First-principles data

formula	case	method	remark	stiffness coefficient C11 [GPa]	stiffness coefficient C12 [GPa]	stiffness coefficient C13 [GPa]	stiffness coefficient C33 [GPa]	stiffness coefficient C44 [GPa]
hexagonal wurtzite Al₀.₇₅Sc₀.₂₅N having Mg on 18.8% of its cation sites and compensating vacancies on 6.25% of its N sites	stress-free, one quasi-random Al27Sc12Mg9N45 cell, single domain	HSE06 hybrid DFT	not checked against measurements	254	128	109	96	95